{"formula": "ordered Ge₀.₅Si₂.₅N₄", "sg": "Pm", "case": "neutral silicon-site vacancy (V(Si)) (site 3 of 5), 28-atom cell", "xc": "hybrid DFT (HSE06)", "theoretical widest gap near the Fermi level [eV]": 2.466, "theoretical gap between filled and empty levels [eV]": 0.860}
{"formula": "NaLiNb2O6", "sg": "R3", "xc": "DFT (PBE)", "theoretical widest gap near the Fermi level [eV]": 3.250, "theoretical gap between filled and empty levels [eV]": 3.250}
{"formula": "ZnPbSSe", "sg": "P3m1", "xc": "hybrid DFT (HSE06)", "theoretical widest gap near the Fermi level [eV]": 0.725, "theoretical gap between filled and empty levels [eV]": 0.725}
{"formula": "tin monocarbide", "sg": "P6₃mc", "case": "substitutional boron impurity at the carbon site (B(C)) (site 2 of 3), 1 in 18", "xc": "DFT (PBEsol)", "theoretical widest gap near the Fermi level [eV]": 0.573, "theoretical gap between filled and empty levels [eV]": 0.000}
{"formula": "Al2B3N4P", "sg": "Cm", "xc": "DFT (PBE)", "remark": "doubtful", "theoretical widest gap near the Fermi level [eV]": 0.297}
{"formula": "Ga₂In₂P₃As", "sg": "Cmm2", "xc": "HSEsol", "theoretical widest gap near the Fermi level [eV]": 1.316, "theoretical gap between filled and empty levels [eV]": 1.316}
{"formula": "CdHgSeTe", "sg": "R3m", "case": "neutral mercury-on-selenium antisite defect (Hg(Se)), 28-atom cell", "xc": "r2SCAN0", "remark": "doubtful: the step to a band edge, which was taken from another method's bands, may not hold here", "theoretical widest gap near the Fermi level [eV]": 0.607, "theoretical gap between filled and empty levels [eV]": 0.366}
{"formula": "ZnHgCdS₃", "sg": "P3m1", "case": "neutral cadmium-site vacancy (V(Cd)) (site 2 of 2), 36-atom cell", "xc": "DFT (r2SCAN)", "remark": "doubtful: the moment doesn't fit the electron count, so bands are partly filled on this k-mesh", "theoretical widest gap near the Fermi level [eV]": 0.579, "theoretical gap between filled and empty levels [eV]": 0.000}
{"formula": "ordered Ge₀.₂₅Si₀.₇₅O₂", "sg": "Cmmm", "case": "substitutional niobium impurity at the germanium site (Nb(Ge)), 1 in 4", "xc": "PBE0+D3(BJ)-ATM", "remark": "doubtful", "theoretical widest gap near the Fermi level [eV]": 3.449}
{"formula": "strontium nitride chloride", "sg": "R3̄m", "case": "substitutional oxygen impurity at the nitrogen site (O(N)), under +1% of biaxial strain in the (0001) plane, 1 in 7", "xc": "DFT (PBEsol)", "theoretical widest gap near the Fermi level [eV]": 1.722, "theoretical gap between filled and empty levels [eV]": 0.000}
{"formula": "Ca2Be4As3P", "sg": "P1", "case": "neutral P-on-As antisite (site 3 of 3), 50-atom cell", "xc": "DFT (PBE)", "theoretical widest gap near the Fermi level [eV]": 0.646, "theoretical gap between filled and empty levels [eV]": 0.646}
{"formula": "MoW₂S₃Se₃", "case": "substitutional phosphorus impurity at the selenium site (P(Se)) (site 3 of 3) in a sheet, 16.7% P", "xc": "DFT (LDA)", "theoretical widest gap near the Fermi level [eV]": 1.619, "theoretical gap between filled and empty levels [eV]": 0.000}